Computed values

Pb2FeO2BrCl in Cm by r2SCAN+U+rVV10 => hole density of states mass 15 m_e, effective density of valence states at 300 K 1.5e+21 per cm³, distance to the next valence band of its spin 0.27 eV
La4NiGa in C2/c by DFT-r2SCAN => states at the Fermi level per eV per atom of its element (La 5d) 0.81, states at the Fermi level per eV per atom of its element (La 4f) 0.090, states at the Fermi level per eV per atom of its element (Ni 3d) 0.29, states at the Fermi level per eV per atom of its element (Ga 4s) 0.035, states at the Fermi level per eV per atom of its element (Ga 4p) 0.45